Calculated properties

- Zr3Fe8Zn (space group R3m, rhombohedral), NM calculation: OFR2 calculated band gap E_g 0.00 eV
- SiHBr3 (space group P63), at 8 GPa: r2SCAN meta-GGA calculated band gap E_g 4.27 eV
- ZrTiSn2Se2 (space group P4mm, tetragonal), pressure: 4 GPa: r2SCAN meta-GGA calculated band gap E_g 0.00 eV
- BaTeBr (space group Immm, orthorhombic): HSE06 hybrid DFT calculated band gap E_g 1.14 eV